formula, space group, system, functional, remark, result
In1 Sn1, "P4/mmm, #123", "ε = +2% along [100], all other strain components zero", PBEsol, doubtful, energy relative to the unstrained cell 2.816 meV/atom
GeSi2C3, Cm, +1% biaxial strain in the (001) plane, GFN1-xTB (tight binding), -, "energy relative to the unstrained cell 2.757 meV/atom; mean in-plane stress, positive in tension 3.656 GPa"